Al5As4Sb [Imm2] / MACE-MPA-0 (machine-learned potential) / Θ_D (elastic): 335.7 K
SrCoN2 [Cmce] / PET-OMat-S (machine-learned potential) / Θ_D (elastic): 307.0 K
WMo2Ga [P4_2/mmc] / HSE06 hybrid DFT / Θ_D (elastic): 452.6 K
TaFeCo2As2 [Pmc2_1] / SevenNet-l3i5 (machine-learned potential) / Θ_D (elastic): 305.9 K
Sr2HfPbO6 [P2_1/c] / DFT (PBEsol) / Θ_D (elastic): 417.1 K
Sc2BiSe [C2/m] / r2SCAN meta-GGA / Θ_D (elastic): 299.2 K
Na2CdTiO4 [I-4] / DFT (PBEsol) / Θ_D (elastic): 322.9 K
Ca2SnSiO6 [C2/m] / rigid-ion Morse (force field) / Θ_D (elastic): 649.0 K
Co2ZnSi [Cmmm] / r2SCAN meta-GGA / Θ_D (elastic): 501.3 K
ScAuSnS4 [Imma] / r2SCAN meta-GGA / Θ_D (elastic): 258.4 K
VRhNiZn [P4mm] / DFT (PBEsol) / Θ_D (elastic): 416.9 K
Li2BaAsP [Fmm2] / r2SCAN meta-GGA / Θ_D (elastic): 366.9 K